First-principles data

* α-cristobalite SiO2(101) with 4.9 single silanols per nm², after adding 2.5 HCl per nm², one impact of a neutral 50 eV Ar atom, incident along the normal, aimed at a point 0.1 Å from the highest Si atom, on a line that passes 1.16 Å from H 0.5 Å above the top and 0.81 Å from O 0.1 Å below the top, slab at 0 K, at the moment of the greatest force on the projectile: r2SCAN meta-GGA (remark: not checked against measurements; one trajectory, not a mean) potential energy referenced to the undisturbed surface and a distant projectile 12.18 eV
* Si(100)-(2×1), with one H on each dimer atom, one impact of a neutral 25 eV He atom, incident along the normal, aimed at a point 0.1 Å from the highest Si atom, on a line that passes 0.58 Å from H 1.4 Å above the top and 0.10 Å from Si at the top, slab at 0 K, at the moment of the greatest force on the projectile: PBEsol on r²SCAN geometries (remark: not checked against measurements; one trajectory, not a mean) potential energy referenced to the undisturbed surface and a distant projectile 12.29 eV